First-principles data

LiLuNiPb (F-43m), +1.5% biaxial strain in the (001) plane by DFT (PBEsol) => atomic volume 17.2 Å^3/atom